Calculated properties

HSE06-D3(BJ)//r2SCAN+rVV10 gives the reaction O-H* + O-InCl2* → (O)2InCl* + HCl (later ligand exchange; following O-H* + InCl3 → O-InCl2* + HCl; the grafted In is bonded to one O and one OH of the surface) on OH-terminated amorphous SiO2 (4.1 OH nm⁻²) (simulation cell of area 1.45 nm²) (remark: r2SCAN+rVV10 missed its lab check on barriers; may be largely strain; one patch of a glass that a learned potential made; the saddle may be that of another motion) an activation energy Ea of 1.53 eV, a reverse energy barrier from the product state before desorption of 0.09 eV and an overall barrier Eb (biggest climb from any state to a downstream state, up to and including desorption) of 1.70 eV.
rev-vdW-DF2//r2SCAN+rVV10 gives the etch step (*Ge)2(*GeH)Ge• + CH3F(g) → (*Ge)2(*GeH)GeF + CH3(g) (the dangling bond taking F from CH3F) on H-terminated Ge(100)-(2×1) (one H per dimer atom) (in-plane cell area of 1.28 nm²) (remark: r2SCAN+rVV10 missed its lab check on barriers; semilocal DFT tends to lower or remove radicals' barriers) a ΔE‡ relative to the adsorbed reactants of 0.91 eV, a barrier height relative to the separated reactants of 0.71 eV, a backward activation energy Ea,b (adsorbed products as reference) of 0.67 eV and a max(E_later − E_earlier) over all pairs of states on the reaction pathway, desorption included of 0.91 eV.
RPBE//r2SCAN+rVV10 predicts that the reaction AsH2C(CH3)3(g) → AsHC(CH3)3* + H* (dissociative adsorption) at two top atoms that face each other across a trough (bare Si and bare Si) on otherwise H-saturated Si(110) (surface supercell of 1.25 nm²) (remark: r2SCAN+rVV10 missed its lab check on barriers) has a forward barrier from the beginning of the reaction path of 0.29 eV, a transition state energy with respect to the isolated reactants of 0.12 eV and a reverse activation barrier Ea(rev) of 1.87 eV.
RPBE//r2SCAN+rVV10 predicts that the etch step (*N)2(*NH)Si(CF3) + HCl(g) → (*N)2(*NH)SiCl + CHF3(g) (HCl replacing CF3) on (0001)-oriented β-Si3N4 covered by NH2 and NH species at respective areal densities of 6.0 and 6.0 per nm² (in-plane cell area of 1.50 nm²) (remark: r2SCAN+rVV10 missed its lab check on barriers; a higher saddle may lie on the way; a proton is already shared or passed in the adsorbed state) has a ΔE‡ relative to the adsorbed reactants of 2.69 eV.